{"formula": "TaTi3O8 (tantalum titanium oxide)", "sg": "R-3, No. 148", "xc": "PBEsol", "compression modulus [GPa]": 256}
{"formula": "intermetallic Rh2Pt7", "sg": "P-31m, No. 162", "xc": "LDA (VWN)", "density of states within about 0.2 eV of the Fermi energy [states/eV per atom]": 1.837}
{"formula": "intermetallic V2CoGa", "sg": "Ama2, No. 40", "xc": "r2SCAN", "volumetric mass density [g/cm3]": 7.685, "avg. NN distance rNN [Å]": 2.343, "unit-cell edge length a [Å]": 4.564, "unit-cell parameter b [Å]": 6.611, "c [Å]": 6.604, "average distance from the Co site to its 14 nearest neighbors [Å]": 2.693}
{"formula": "ordered Ti2In0.5Ga0.5C", "sg": "R-3m, No. 166", "xc": "PBEsol", "atomic volume [Å^3/atom]": 14.0}